MgHg2ZnTe4 in I-4 by DFT-PBE → heat of formation -0.43 eV atom⁻¹
ZrGeTe in #129, (100) surface plane, 7.8-Å-thick slab by LAK (remark: doubtful: it includes the strain energy of another functional's geometry) → surface formation energy 1.01 J/m2
fcc Pd by DFT-PBEsol → Drude plasma energy ħω_p averaged over directions 7.485 eV, bulk resistivity × MFP, directional mean 4.071 10⁻¹⁶ Ω m²; vs experiment: plasma energy = 6.5 eV (crystalline, Drude fit)
TiRhCoAl in #99, (110) surface plane, 4.2-Å-thick slab by DFT-PBEsol → nearest-neighbor distance averaged over all atoms 2.422 Å, film thickness (nucleus to nucleus) 2.381 Å, closest atom–atom distance 2.345 Å
CsGeBr2Cl in #8 by GW (G0W0 from LDA) → calculated band gap 2.59 eV
PdPb2 in #140, (101) surface plane, 6.8-Å-thick slab by DFT (LDA) → electron work function 4.02 eV
MgNi2Sn in Fm-3m, (110) surface, 6.6 Å film by DFT-PBE → surface formation energy 1.05 J/m2
rutile VO2 in P42/mnm, (001) surface, 5.4 Å film by DFT-PBEsol → electron work function 5.05 eV; vs experiment: VO2 (P21/c): work function = 4.81 eV
Mn2CoCuSb2 in #115 by DFT-PBEsol → unit-cell parameter a 4.122 Å, lattice parameter c 5.922 Å, D_calc 7.853 g cm⁻³, nearest-neighbor distance averaged over all atoms 2.514 Å, average bond length from Co to its 8 closest atoms 2.502 Å
HfS2 in P63/mmc, sheet, 4 layers by rVV10 → electron affinity χ 6.06 eV
B4AsN3 in #215 by PET-OMAD-S+D3(BJ) (machine-learned potential) → atomic volume 7.6 Å3/atom
TiInO3 in #161 by hybrid DFT (HSE06) → calculated band gap 0.00 eV
MgCuSe2 in #31 by DFT (LDA) → electronic density of states near the Fermi level (within about 0.2 eV) 0.631 states/eV per atom
Nb2Mo3 in #12, (110) surface plane, 12.7-Å-thick slab by DFT (LDA) (remark: doubtful: it includes the strain energy of another functional's geometry) → surface formation energy 3.27 J/m2
HgZnSeTe in #160, (11-20) surface plane, 6.4-Å-thick slab by DFT (LDA) → electron affinity χ 4.30 eV
Co2PtAl in Pmmm, (110) surface, 8.5 Å film by SevenNet-l3i5 (machine-learned potential) → surface formation energy 1.64 J/m2
orthorhombic TlI, nanosheet, 4-layer-thick film by DFT (LDA) → electron affinity χ 3.36 eV; vs experiment: TlI (Cmcm): electron affinity = 3 eV (p-type)
Sn4SeSO6 in R3m by DFT (r2SCAN) → calculated band gap 2.14 eV
Mo4GaS8 in F-43m, (001) surface, 9.7 Å film by r²SCAN+D3(BJ)-ATM → maximum atom-resolved spin moment 0.179 μ_B
ordered Sn0.5Si0.5O2 in #141 by MACE-MPA-0+D3(BJ) (machine-learned potential) → atomic volume 10.8 Å3/atom
ordered Cd0.5Zn0.5S in #156, (11-20) surface plane, 5.9-Å-thick slab by DFT-PBEsol → nearest-neighbor distance averaged over all atoms 2.324 Å, film thickness (nucleus to nucleus) 4.389 Å, closest atom–atom distance 2.241 Å
SnSb in #119 by DFT-PBEsol → unit-cell parameter a 5.945 Å, lattice parameter c 3.133 Å, D_calc 7.213 g cm⁻³, nearest-neighbor distance averaged over all atoms 3.074 Å, closest atom–atom distance 3.074 Å; vs experiment: SnSb (phase not stated): density = 6.94 g/cm³
ordered Sn0.125Ge0.4375Si0.4375 in #5 by DFT-PBE → calculated width of the largest electronic gap close to EF 0.411 eV, calculated occupied-unoccupied gap 0.411 eV
Ta4NbVC4 in #12, Zr replacing Ta (site 1 of 2), with 12.5% zirconium by DFT (LDA) → electronic density of states near the Fermi level (within about 0.4 eV) 0.342 states/eV per atom